Crystal	Symmetry	Theory	Remark	Energy of mixing from CaIrGa6 and CaIrAl6 in the P4/mmm structure [meV/atom]
CaIrAl3Ga3	P4mm	DFT-LDA	doubtful: it includes the strain energy of another functional's geometry	-33.44